Simulation summary

DFT-PBEsol run on dipotassium disulfide in P-62m finished: ΔHf = -0.96 eV atom⁻¹; vs expt.: formation enthalpy -432.2 kJ/mol for K2S2 (298 K)
DFT-PBEsol run on GaAuTi4C2 in P-6m2, Ge replacing Ga, 1 in every 4 substituted finished: DOS within ~0.4 eV of EF = 0.559 states/eV per atom
r²SCAN+D3(BJ) run on PtSe4 in P21/c finished: average interlayer spacing = 6.622 Å
DFT-PBEsol run on Al4Mo(100) slab in I4/m, 16.4 Å thick layer finished: surface energy γ = 1.96 J m⁻²